First-principles data

We ran LAK on r2SCAN geometries on a Ga atom (bonded to 4 O; 3.22 Å from the defect) at an O vacancy holding one H (charge +1; as H on metal; the missing O was bonded to 1 Ga and 2 Zn; nearest metals Zn at 1.6 Å, Zn at 1.9 Å, Ga at 2.8 Å, Ga at 3.2 Å and Ga at 3.4 Å) in amorphous ternary oxide containing gallium and zinc in a mole ratio of 1 to 1 (remark: such values missed their lab check; a learned potential made the glass; includes a lasting rearrangement of the glass) and found that its quadrupole coupling C_Q of ⁷¹Ga is 15.6 MHz.

When the reaction H(g) + SiH2Cl* → SiH2* + HCl(g) (abstraction by a radical) at a surface Si atom on otherwise H-covered 3C-SiC(001)-2×1 (a neighbouring Si bears H, 1.52 nm² cell) is calculated with r2SCAN+rVV10, the H-Cl distance at the transition state (a bond that the reaction forms) is 1.55 Å, the Si-Cl distance at the transition state (a bond that the reaction breaks) is 2.33 Å and the lower bound on the transition state's imaginary frequency is 494 cm-1.

When the band of the skeletal bend at Al bonded to C and three O (mixed with the Ga-O stretch of O bonded to Al, Ga and Zn; the higher in wavenumber of 2 such; one mode per cell) at the reacting site before the step O-AlMe(OiPr)* + H2O → O-Al(OH)(OiPr)* + CH4 (earlier: AlMe2(OiPr) monomer binds at O-H and loses Me as CH4) on amorphous InGaZnO4 with 6.9 OH per nm² (1.2 nm² cell) is calculated with PBEsol (remark: not checked against measurements; one small patch, and a learned potential made the glass; less sure, as it couples to atoms that were held), the infrared intensity (per cell, field normal to the surface) is 46 km/mol.

When N2 adsorbed on the Al-terminated Ni2Al3(10-11) surface is calculated with detailed balance with unit sticking on r2SCAN+rVV10//rev-vdW-DF2 (remark: the same calculation in rev-vdW-DF2 missed its lab check on binding energies), the log10 of the desorption rate constant in s⁻¹ (200 °C) is 2.7, the log10 of the desorption rate constant in s⁻¹ (300 °C) is 5.2 and the log10 of the desorption rate constant in s⁻¹ (400 °C) is 6.9.

We ran r2SCAN with a full core hole on an O atom (neighbours In at 2.07 Å (which has 6 O), In at 2.16 Å (6 O), In at 2.19 Å (6 O), In at 2.28 Å (7 O)) in amorphous In2O3 (defect-free, quenched sample 6, 1 eV broadening, energy scale calibrated to ZnO's measured peak) (remark: not checked against measurements; a learned potential made the glass) and found that its peak cross-section of the O K-edge absorption (1st of 2 peaks) is 1.41 Mb and its peak cross-section of the O K-edge absorption (2nd of 2 peaks) is 0.93 Mb.

We ran r2SCAN+rVV10 on single Sc atom on Se-deficient freestanding monolayer InSe, one Se atom removed from the top surface (adsorbed state for incidence from below) (remark: this method missed its lab check) and found that its height above the sheet's mid-plane is -3.60 Å.

When a single Co atom adsorbed at an A-type, square-microfaceted step of Rh(111) is calculated with RPBE, the energy at the step's foot relative to the terrace is -0.841 eV.

When the reaction N2H4* → 2 NH2* on Ru(0001) precovered with 5.9 O per nm² (1.02 nm² cell) is calculated with optB88-vdW//rev-vdW-DF2 (remark: the same calculation in rev-vdW-DF2 missed its lab check on clean surfaces' barriers), the activation barrier from the adsorbed reactant is 0.36 eV, the reverse activation barrier from the separately adsorbed products is 1.40 eV and the energy of the transition state less that on the clean surface, both relative to the gas is -0.04 eV.

We ran harmonic transition-state theory on RPBE//rev-vdW-DF2 on the reaction AlH(CH3)2* → AlH(CH3)* + CH3* on Al/Ni-terminated NiAl(110) precovered with 2.4 acac per nm² (1.64 nm² cell, acac: acetylacetonate) and found that its log10 of the backward rate constant in s⁻¹ (300 °C, per site at unit coverages) is 6.3 and its log10 of the reaction probability per collision from the gas (300 °C, if the layer doesn't block it) is -8.1.

We ran HSE06 on the boron-nitrogen pair (B_{Al}–N_{i}) in 2H-aluminum nitride (charge +1, spin 1, about Cs symmetry, nucleus: N with 1 B at 1.61 Å and 3 Al at 1.90 to 1.96 Å, 2.45 Å from the atom with the most spin, mean of 2 alike) (remark: the ground state is unsure) and found that its principal ¹⁴N hyperfine value (smallest in size) is 3.56 MHz, its principal ¹⁴N hyperfine value (middle in size) is 3.58 MHz, its principal ¹⁴N hyperfine value (largest in size) is 7.25 MHz and its core-polarization part of the isotropic ¹⁴N hyperfine coupling is -0.97 MHz.

When an ordered monolayer of the carboxylic acid C5H10O2 (R-COOH → RCOO* + ½ H2, R = butyl) on clean tetragonal W2N(001) with the β-Mo2N structure (coverage 3.64 molecules nm⁻², 2 per surface cell) is calculated with BEEF-vdW on rev-vdW-DF2 geometries (remark: not checked against measurements; the uncoated surface has a lower, rebuilt form), the reaction energy per molecule (from the uncoated surface and the gas, negative if favourable) is -2.74 eV.

We ran LDA on La-substituted polar orthorhombic HfO2 with La on 6.25% of cation sites and 1.56% of the O sites vacant to compensate it (on a (111) polar-phase template at -1% epitaxial strain, in its own energetically favored orientation, one Hf30La2O63 quasirandom configuration) (remark: not checked against measurements) and found that its shortest edge of the pseudocubic cell is 4.985 Å, its middle edge of the pseudocubic cell is 5.035 Å and its longest edge of the pseudocubic cell is 5.186 Å.

We ran transition-state theory with Eckart tunneling on ωB97M-V//ωB97X-D3(BJ) on the homogeneous gas-phase protolytic reaction between Ti(OH)3I and H2O producing Ti(OH)4 and HI (remark: this method missed its lab check on rates) and found that its log10 of the reaction probability per collision (100 °C, high-pressure limit) is -6.5, its log10 of the reaction probability per collision (200 °C, high-pressure limit) is -6.1, its log10 of the reaction probability per collision (300 °C, high-pressure limit) is -5.9 and its log10 of the reaction probability per collision (400 °C, high-pressure limit) is -5.7.

When a nickel dopant on a titanium site in rutile titanium dioxide in P42/mnm (spin-polarized, total moment 2 μB at charge state +2 and 1 μB at charge state +1) is calculated with DD-r2SCAN (remark: the same atoms are lower as another defect; the spin is unsure; one charge is never the lowest (negative U); depends on the cell's size; from an extrapolated curve; such barriers missed their lab check, and real ones can be far lower), the classical capture barrier from the configuration-coordinate curves (electron capture at charge +2) is 1.22 eV and the Marcus capture barrier (electron capture at charge +2) is 0.92 eV.

We ran r2SCAN+rVV10 on a shorted capacitor of monoclinic (P21/c) ZrO2 (001) between RuAl(110) electrodes (8 cation planes thick, clamped to the polar phase's lattice, twofold axis a along the polar phase's long axis, CsCl-type RuAl strained to fit the film, abrupt single-domain model) (remark: not checked against measurements) and found that its out-of-plane zero-field polarization of the structure in the film's middle (counted from cubic fluorite) is 0.2 μC/cm², its electric displacement field in the film's middle is 0.0 μC/cm² and its out-of-plane strain in the film's middle (relative to the bulk at the same in-plane lattice) is 0.4 %.

We ran r2SCAN on interstitial Co in HfO2 in P42/nmc (remark: a lower state may be missing) and found that its unpaired electrons (charge +7) is 2, its unpaired electrons (charge +6) is 1, its unpaired electrons (charge +5) is 0.0, its unpaired electrons (charge +3) is 0.0, its unpaired electrons (charge +2) is 3 and its unpaired electrons (charge +1) is 2.

When a Cr monomer on Ag(100) is calculated with transition-state theory on r2SCAN+rVV10 (remark: this method missed its lab check on barriers), the rate per path of hopping in the easiest direction (25 °C) is 87000 s⁻¹, the rate per path of hopping in the easiest direction (100 °C) is 2.9e+06 s⁻¹, the rate per path of hopping in the easiest direction (250 °C) is 1.6e+08 s⁻¹ and the rate per path of hopping in the easiest direction (400 °C) is 1.5e+09 s⁻¹.

We ran PBEsol on r2SCAN geometries on interstitial Bi in amorphous Ni60Nb40 (atom relaxed after insertion at the largest voids, unweighted mean over sites) (remark: not checked against measurements; a learned potential made the glass) and found that its solution energy (against bulk Bi) is 1.87 eV.

When rutile-type TiO2 with 2 Al and 1 Mo substituted on the Ti sublattice per 8-formula-unit cell (zero-stress geometry, most favorable configuration found, SG Imm2) is calculated with r2SCAN+rVV10 (remark: not checked against measurements; another form of the cell is lower in this method; functionals give different space groups), the share of Ti in the conduction band edge is 0.22.

When bcc Mo Σ9 (114)[1-10] symmetric tilt grain boundary, Si diffusion is calculated with r2SCAN (remark: this method missed its lab check; may depend on the cell's width), the migration barrier of the Si interstitial or interstitialcy (along [22-1]) is 3.05 eV.

We ran RPBE on rescaled r2SCAN geometries on a free-standing 1.13 nm thick (110) film of MoSi2 in I4/mmm (5 atomic layers, with 5.6 Cl atoms/nm² adsorbed in an ordered layer on the top face, 300 K, current along [1-1-1]) (remark: not checked against measurements) and found that its ballistic conductance per width (Fermi level shifted by -0.2 eV) is 5.50 G₀/nm, its ballistic conductance per width (Fermi level shifted by -0.1 eV) is 5.24 G₀/nm, its ballistic conductance per width (Fermi level shifted by +0.1 eV) is 5.52 G₀/nm and its ballistic conductance per width (Fermi level shifted by +0.2 eV) is 5.27 G₀/nm.

When an extra Mg atom in amorphous Ta75Si25 (relaxed from the largest voids, mean over sites) is calculated with r2SCAN (remark: a learned potential made the glass), the Bader charge of Mg (at the easiest hop's saddle) is 1.49 e, the Bader volume of Mg (at the easiest hop's saddle) is 5.2 Å³, the magnetic moment of Mg (at the easiest hop's saddle) is 0 μB and the distance from Mg to its nearest atom (at the easiest hop's saddle) is 2.50 Å.

When an N vacancy with added 2 H near the interface of Si3N4 on Si(001) (2.1 Å into the amorphous Si3N4 from interface 1) is calculated with TASK (remark: one site in one model; a metastable level in HSE06; the same calculation in HSE06 missed its lab check), the transition level above valence band of Si (+1/0) is 0.19 eV.

When an In atom (bonded to 6 O; to 5 O without the defect; 3.32 Å from the defect) at an O vacancy holding one H (charge -1; as H on metal; the missing O was bonded to 2 In and 1 Ga; nearest metals In at 1.6 Å, In at 2.1 Å, Ga at 2.4 Å, Zn at 3.6 Å and In at 3.9 Å) in amorphous 10:1:1 indium-gallium-zinc oxide is calculated with HSE06 on r2SCAN geometries (remark: such values missed their lab check, which had only other elements; a learned potential made the glass; it may ionize in a larger cell; metals trap two of the electrons, and in HSE06 such forms are almost never as stable as charge +1), the quadrupole coupling C_Q of ¹¹⁵In is -150 MHz.

We ran r2SCAN+rVV10 on a Bi monomer on Au(100) (remark: this method missed its lab check on barriers) and found that its hopping diffusion barrier in the easiest direction is 0.839 eV.

We ran r2SCAN+rVV10 on a C atom (bonded to 2 C and 2 Co) of intact adsorbed dicobalt hexacarbonyl tert-butylacetylene on bare NiSi(010), in the setting Pnma, whose b is the shortest axis (coverage 0.44 per nm²) (remark: the thin slab distorts; the surface is metastable, as it has a lower form; partly dissociated, with a bond stretched by over 18%; a bond of the surface opens) and found that its shortest bond length C-C is 1.39 Å, its longest bond length C-C is 1.53 Å, its shortest bond length C-Co is 2.03 Å, its longest bond length C-Co is 2.08 Å and its height above the adsorbate-free surface's top heavy atom is 2.9 Å.

We ran r2SCAN on an O atom (bonded to 1 Ga and 3 Zn; 3.41 Å from the defect) at an O vacancy holding two H (charge 0; as two H on metals; the missing O was bonded to 2 Ga and 1 Zn; nearest metals Zn at 1.7 Å, Ga at 2.3 Å, Ga at 2.3 Å, Zn at 3.4 Å and Ga at 3.4 Å) in amorphous ternary oxide containing gallium and zinc in a mole ratio of 1 to 2 (remark: such values missed their lab check; a learned potential made the glass) and found that its quadrupole coupling C_Q of ¹⁷O is 2.00 MHz and its field-gradient asymmetry η is 0.70.

We ran r2SCAN with HSE06 band edges on a hydrogen dopant on a sulfur site in zinc-blende ZnS (chemical potentials referenced to the elemental phases) (remark: not checked against measurements) and found that its formation energy with Fermi level in mid gap is 3.32 eV and its most stable charge with Fermi level in mid gap is 1 e.

When an N atom (bonded to 2 C and Si, and to Al of the surface) of intact adsorbed SiMe2(NMe2)2 on bare Al(111) slab (surface coverage 0.91 nm⁻²) is calculated with r2SCAN on r2SCAN+rVV10 geometries (remark: the hole is probably overscreened in this small cell), the Bader charge of N (with the core hole, counting its charge) is -1.36 e and the adsorbate's gain of Bader electrons with the core hole (which overstates the charge transfer) is 0.33.

When anion-site As-doped (8.33%) layered hexagonal Al0.75Sc0.25N, constrained flat (cell and ions relaxed to zero stress, single Al36Sc12N44As4 SQS cell) is calculated with HSE06 on r2SCAN+rVV10 geometries (remark: not checked against measurements), the highest filled level relative to the wurtzite phase's (aligned at the anions) is 0.64 eV and the lowest empty level relative to the wurtzite phase's (aligned at the anions) is 0.06 eV.

When the reaction MoCl5 → MoCl4* + Cl* (dissociative adsorption) on clean iridium (111) surface (surface supercell of 1.02 nm²) is calculated with transition-state theory on r2SCAN+rVV10 (remark: this method missed its lab check on barriers), the log10 of the rate constant of crossing the barrier in s⁻¹ (from the adsorbed state, 100 °C) is 11.3, the log10 of the rate constant of crossing the barrier in s⁻¹ (from the adsorbed state, 200 °C) is 11.6, the log10 of the rate constant of crossing the barrier in s⁻¹ (from the adsorbed state, 300 °C) is 11.8 and the log10 of the rate constant of crossing the barrier in s⁻¹ (from the adsorbed state, 400 °C) is 12.0.

We ran r2SCAN on a Ga atom (with a share of the trapped electrons; neighbours O at 1.91, 1.95 and 1.97 Å; nearest metal Ga at 2.50 Å; 1.67 Å from the defect) at an O vacancy holding one H (charge -1; as H on metal; the missing O was bonded to 3 Ga; nearest metals Ga at 1.7 Å, Ga at 1.9 Å, Ga at 2.1 Å, Ga at 3.1 Å and Ga at 3.3 Å) in amorphous Ga2O3 (remark: a learned potential made the glass; metals trap two of the electrons; includes a lasting rearrangement of the glass) and found that its gain of s electrons in the atom's sphere (relative to the same atom without the defect) is 0.14.